First-principles data

RbKGaF5 (space group Pmmm); HISS+SOC; theoretical minimum direct band gap: 9.146 eV